First-principles data

formula, system, method, remark, result
gaseous BH(CO), name: carbonylhydridoboron, r2SCAN-D4//ωB97X-D3(BJ), not checked against measurements, ionisation energy (vertical) 9.68 eV; first adiabatic ionization energy 9.45 eV; electron affinity at the fixed neutral geometry 0.93 eV; EA (adiabatic) 1.04 eV; VDE (anion) 1.12 eV
"P21/c-phase Hf0.5Zr0.5O2 with 3.12% of cation sites Al, 3.12% of cation sites Ga and 1.56% of O sites vacant to compensate charge", "zero external stress, random alloy modelled by one Hf15Zr15AlGaO63 SQS", r2SCAN+rVV10, not checked against measurements, average high-frequency dielectric constant ε∞ 4.64
bare Pnma-NiSi(010) (shortest cell edge along b), "reacted SiCl4 (split into Cl3Si (on Ni and Si) and Cl (on Si)), surface concentration Γ = 0.89 nm⁻²", r2SCAN on r2SCAN+rVV10 geometries, "the thin slab distorts; the surface is metastable, as it has a lower form; other products may be lower", work function with the adsorbate present 4.98 eV
the aqueous oxidation of the Si-Si bond of Si(OSiH3)(SiH3)(OH)-SiH3 (a cluster model of silicon with oxygen) by H2O2, "3 further explicit waters, etchant at 1 mol/L, multistep oxidation", B3LYP-D4/C-PCM, this method missed its lab check, "Gibbs free energy rise ΔG (25 °C, between the two barrier-defining points of ωB97M-V) 86.1 kJ/mol"
MoO2(CH3)I* + H* → MoO2I* + CH4* on Mo(110), -, rev-vdW-DF2, "this method missed its lab check; the saddle is only one stage's, and another may be higher; DFT didn't follow the whole path", "ETS − EIS, with the reactants adsorbed separately as the initial state 0.71 eV"
gas-phase dissociative electron attachment e⁻ + Ti(NH2)3(NMe2) → Ti(NH2)2(NMe2)⁻ + NH2, -, PBE0-D3(BJ)//ωB97X-D3(BJ), not checked against measurements; a ground state's spin is unsure, thermodynamic threshold (T = 0 K) 3.73 eV
the gas-phase dissociative ionization e⁻ + Ru(O2CH)2 → Ru(O2CH) + O2CH⁺ (rearranged) + 2 e⁻, -, B2GP-PLYP-D3(BJ)//ωB97X-D3(BJ), not checked against measurements, thermodynamic threshold (T = 0 K) 11.94 eV
amorphous-phase AlF3, "reaction Al(NMe2)2* + F* + HNMe2(g) → Al(NMe2)3* + HF(g) at a top Al atom (originally bonded to 5 F), 1.39 nm² surface cell", HSE06-D3(BJ)//r2SCAN+rVV10, not checked against measurements; one site of one small amorphous model, ligand uptake energy (negative = exothermic) 1.42 eV
adsorbate-free Ir (111) facet, "C atom (in C6H14NSi; bonded to 3 H and C; one of 4 alike) of reacted SiH3(NiPr2) (split into C6H14NSi (on Ir) and 3 × H (on Ir)), surface concentration Γ = 0.98 nm⁻²", r2SCAN ΔSCF on r2SCAN+rVV10 geometries, "its lab check passed, but had no case like this; other products may be lower; the hole is probably overscreened in this small cell; a charge-transfer final state, so the main line may lie higher", "binding energy of the C 1s photoemission line (zero at the Fermi level, calibrated using one measured line) 284.60 eV"
Al(C2H5)* + H* -> Al* + C2H6* on Al3Sc(111) (Al/Sc termination), -, harmonic transition-state theory on r2SCAN+rVV10//rev-vdW-DF2, the same calculation in rev-vdW-DF2 missed its lab check on barriers, "common logarithm of the rate constant of the forward reaction in s⁻¹ per site, at 200 °C and unit coverages -7.4; common logarithm of the rate constant of the forward reaction in s⁻¹ per site, at 300 °C and unit coverages -3.8; common logarithm of the rate constant of the forward reaction in s⁻¹ per site, at 400 °C and unit coverages -1.2; log10 kb (s⁻¹ per site, unit coverages) at 300 °C -2.0"
"Sb-substituted 4H-SiC (P63mc, 6.25% of C atoms replaced, dopant density 3.0×10²¹ cm⁻³)", "r2SCAN cell dimensions of the dopant-free crystal, periodic neutral dopants, h site 4-fold coordinated by Si, local point group 3m, spin-orbit effects excluded", HSE06 on r2SCAN geometries, "not checked against measurements; another form is close in energy, and other methods may prefer it; the valence band edge is ill-defined", "ΔE on doping, lowest split VBM level (majority spin) -0.415 eV; spectral weight of the lowest majority-spin VBM-derived level 66 %; change in energy with doping of the next-to-lowest level split from the top of the valence band, for majority spin 1.916 eV; VBM spectral weight in the second lowest of its split levels (majority spin) 24 %"
amorphous Al2O3 with 7.2 OH per nm², "O atom (bonded to H and C; donating an H bond to O) of intact adsorbed EtCOOH, coverage 0.90 per nm²", PBEsol ΔSCF on r2SCAN+rVV10 geometries, "one small patch, and a learned potential made the glass; the surface is metastable, as it has a lower form", BE(O 1s) relative to E_vac of the surface prior to adsorption (single-line experimental calibration) 538.98 eV; O 1s BE shift from the substrate signal 2.94 eV
amorphous HfO2 with 6.7 OH per nm², "O atom (bonded to C and Si, and to Hf of the surface) of intact adsorbed SiMe3(OMe), coverage 0.84 per nm²", HSE06 ΔSCF on r2SCAN+rVV10 geometries, "its lab check passed, but had no case like this; one small patch, and a learned potential made the glass", BE(O 1s) relative to E_vac of the surface prior to adsorption (single-line experimental calibration) 537.33 eV; O 1s BE shift from the substrate signal 2.99 eV
a-In–Ga–Zn–O with cation ratio In:Ga:Zn = 2:3:1, "O atom (bonded to 1 In, 1 Ga and 1 Zn at 1.82 to 2.08 Å), quenched, defect-free, sample ID 1", LAK on r2SCAN geometries, such values missed their lab check; a learned potential made the glass, ¹⁷O C_Q 4.53 MHz
isolated neutral Sn–Re diatomic system, "spin treatment: unrestricted, state: lowest found", scalar-relativistic r2SCAN, -, ⟨S²⟩ at 1.5 Å 1.04; ⟨S²⟩ at 1.6 Å 3.80; ⟨S²⟩ at 1.8 Å 3.79; ⟨S²⟩ at 2 Å 3.84; ⟨S²⟩ at 2.2 Å 4.01; ⟨S²⟩ at 2.4 Å 4.38
InGaZnO4 (amorphous), "Ga atom (bonded to 4 O; 3.32 Å from the defect) at interstitial H (charge -1; as a hydroxyl; nearest metals Ga at 2.4 Å, Ga at 2.4 Å, Zn at 2.6 Å, Zn at 3.1 Å and Zn at 3.1 Å)", r2SCAN, "such values missed their lab check; a learned potential made the glass; metals trap two of the electrons, and in HSE06 such forms are almost never as stable as charge +1; includes a lasting rearrangement of the glass", ⁷¹Ga C_Q 14.4 MHz; asymmetry ηQ of the quadrupole coupling tensor 0.03